LAK on r2SCAN geometries predicts that a Zn atom (neighbours O at 1.94, 1.94, 2.06, 2.14 and 2.35 Å; nearest metal Zn at 2.95 Å; 2.51 Å from the defect) at interstitial H (charge +1; as a hydroxyl; nearest metals Zn at 2.4 Å, Zn at 2.4 Å, Zn at 2.5 Å, Zn at 2.6 Å and Zn at 2.8 Å) in amorphous oxide of Ga and Zn in the atomic ratio 1:5 (remark: such values missed their lab check; a learned potential made the glass; includes a lasting rearrangement of the glass) has a ⁶⁷Zn quadrupole coupling C_Q (eQV_zz/h) of -25.6 MHz and a η (EFG) of 0.20.
r2SCAN gives a Zn atom (bonded to 3 O; to 4 O without the defect; 1.94 Å from the defect) at an O vacancy (charge 0; the missing O was bonded to 1 In and 3 Zn; nearest metals In at 1.4 Å, Zn at 1.9 Å, Zn at 2.0 Å, Zn at 2.2 Å and Zn at 3.2 Å) in a-In–Ga–Zn–O with cation ratio In:Ga:Zn = 2:1:3 (remark: such values missed their lab check; a learned potential made the glass) a ⁶⁷Zn quadrupole coupling C_Q (eQV_zz/h) of -15.8 MHz and a η (EFG) of 0.59.
HSE06 on r2SCAN geometries gives a Zn atom (bonded to 4 O; 3.48 Å from the defect) at interstitial H (charge -1; as a hydroxyl; nearest metals Ga at 2.5 Å, Zn at 2.6 Å, Zn at 2.8 Å, Zn at 2.8 Å and Ga at 3.1 Å) in amorphous Ga-Zn oxide (Ga:Zn = 1:1) (remark: such values missed their lab check; a learned potential made the glass; metals trap two of the electrons; includes a lasting rearrangement of the glass) a ⁶⁷Zn quadrupole coupling C_Q (eQV_zz/h) of 28.5 MHz.
HSE06 on r2SCAN geometries gives a Zn atom (bonded to 4 O at 1.92 to 2.10 Å) in amorphous oxide of In and Zn in the atomic ratio 1:2 (sample 5, generated by quenching, no defect introduced) (remark: such values missed their lab check; a learned potential made the glass) a ⁶⁷Zn quadrupole coupling C_Q (eQV_zz/h) of 15.6 MHz.
HSE06 on r2SCAN geometries predicts that a Zn atom (bonded to 4 O at 1.86 to 2.15 Å) in amorphous oxide of Ga and Zn in the atomic ratio 1:2 (sample 5, generated by quenching, no defect introduced) (remark: such values missed their lab check; a learned potential made the glass) has a ⁶⁷Zn quadrupole coupling C_Q (eQV_zz/h) of -38.1 MHz.